Simulation summary

Task: estimate the r2SCAN+rVV10 result for bcc Na(110) on a hexagonal Zr(10-11) substrate.
Answer: work of separation 1.31 J/m², shortest distance across 3.30 Å and contact potential -0.947 eV

Task: estimate the HSE06+SOC result for GaAs0.4375P0.5625/Al0.1875Ga0.8125As on GaAs(001).
Answer: electron barrier from the first layer into the second -0.128 eV, hole barrier from the first layer into the second -0.0483 eV, calculated first layer's gap 1.71 eV and calculated second layer's gap 1.53 eV

Task: estimate the r2SCAN+rVV10 result for hexagonal Si3N4(10-10) on a cubic Li2Se(111) substrate.
Answer: work of separation 1.93 J/m², shortest distance across 1.87 Å and interface dipole 3.92 eV

Q: What does r2SCAN+rVV10 with HSE06 band edges give for hexagonal C(0001) on tetragonal SnO(001) (remark: this method failed a lab check: a barrier's change between two metals on one substrate)?
A: The electron barrier is 0.0916 eV and the hole barrier is 0.151 eV.

Q: What does r2SCAN+rVV10 with HSE06 band edges give for the cubic Lu2O3(110)/sulvanite-type Cu3TaTe4(110) interface?
A: The valence offset (film less substrate) is -2.12 eV and the conduction offset (film less substrate) is 1.97 eV.

Task: estimate the r2SCAN+rVV10 with HSE06 band edges result for monolayer WSe2 on Bi(0001) (remark: this method failed a lab check: a barrier's change between two contacts, against spectra).
Answer: electron barrier 0.439 eV and hole barrier 1.31 eV

Task: estimate the r2SCAN+rVV10 result for fcc Ni(100) on an orthorhombic CaMnO3(010) substrate (remark: this method failed a lab check: work of separation).
Answer: work of separation 3.25 J/m²

Task: estimate the r2SCAN+rVV10 result for monolayer PtSe2 on Al(110).
Answer: unrelaxed work of separation 0.871 J/m², spacing 2.37 Å, work function of the contact 4.10 eV and change of vacuum level on adding the sheet 0.726 eV

Q: What does r2SCAN+rVV10 give for Pm-3m NiAl(110) on R-3 MgPdF6(21-3-2) (remark: this method failed a lab check: work of separation)?
A: The work of separation is 4.29 J/m².

Task: estimate the r2SCAN+rVV10 with HSE06 band edges result for the tetragonal BaMoO4(101)/orthorhombic MgSiN2(010) interface.
Answer: valence offset (film less substrate) -2.83 eV and conduction offset (film less substrate) -2.90 eV

Task: estimate the r2SCAN+rVV10 result for Pm-3m RuAl(110) on P-3m1 Ag2F(01-11).
Answer: work of separation 2.20 J/m², shortest distance across 1.82 Å and contact potential 0.108 eV

Q: What does r2SCAN+rVV10 with HSE06 band edges give for Ru(0001) on ZnF2(110) (rutile structure)?
A: The electron barrier is 1.75 eV.